Calculated properties

PBE+D3(BJ) run on NbW3Se8 [Imm2], +1% biaxial strain in the (010) plane finished: elastic strain energy = 2.662 meV/atom, mean biaxial stress (tension positive) = 2.158 GPa
PET-OMAD-S (machine-learned potential) run on ordered Sc0.4In0.4Al0.2N [R3m, no. 160], -0.75% uniaxial deformation along [0001] finished: elastic strain energy = 0.737 meV/atom, uniaxial stress (tension positive) = -2.771 GPa
MEAM (force field) run on NiCu [Pmmn, no. 59], (001) biaxial strain, ε_∥ = +1.5%, ε_⊥ = 0 finished: elastic strain energy = 5.771 meV/atom, mean biaxial stress (tension positive) = 5.192 GPa
GFN1-xTB (tight binding) run on ZrGeSi4N8 [Pm, no. 6], uniaxially strained by +3% along [001], zero transverse strain finished: elastic strain energy = 5.420 meV/atom, uniaxial stress (tension positive) = 4.845 GPa
PET-OMAD-S (machine-learned potential) run on thiospinel ZnCo2S4, (110) biaxial strain, ε_∥ = +2.4%, ε_⊥ = 0 finished: elastic strain energy = 13.46 meV/atom, mean biaxial stress (tension positive) = 5.624 GPa
SevenNet-l3i5 (machine-learned potential) run on BaCaAl7Ga [P2], +1% biaxial strain in the (010) plane finished: elastic strain energy = 0.976 meV/atom, mean biaxial stress (tension positive) = 0.688 GPa
MACE-MPA-0 (machine-learned potential) run on K4AlTaCl12 [R-3m], +2.4% biaxial strain in the (10-10) plane (remark: doubtful: it relaxed to a cell whose proportions differ from the given one's by over 8%) finished: elastic strain energy = 0.701 meV/atom, mean biaxial stress (tension positive) = 0.183 GPa
PET-OMat-S (machine-learned potential) run on TiNbRu4Al2 [R-3m, no. 166], (0001) biaxial strain, ε = -1% finished: elastic strain energy = 3.344 meV/atom, mean biaxial stress (tension positive) = -3.722 GPa
PET-OMAD-S (machine-learned potential) run on BiSb3SeTe5 [Imm2], +0.75% biaxial strain in the (001) plane finished: elastic strain energy = 0.792 meV/atom, mean biaxial stress (tension positive) = 0.550 GPa
PET-OMAD-S (machine-learned potential) run on hcp Ru [P63/mmc], +3% biaxial strain in the (10-10) plane finished: elastic strain energy = 46.25 meV/atom, mean biaxial stress (tension positive) = 17.38 GPa
PET-OMat-S (machine-learned potential) run on baddeleyite (zirconia), (010) biaxial strain, ε = -0.75% finished: elastic strain energy = 1.102 meV/atom, mean biaxial stress (tension positive) = -1.768 GPa
MACE-MPA-0 (machine-learned potential) run on ordered Hf0.5Zr0.25Ti0.25O2 [Pm, no. 6], (001) biaxial strain, ε = +1.5% finished: elastic strain energy = 2.432 meV/atom, mean biaxial stress (tension positive) = 2.181 GPa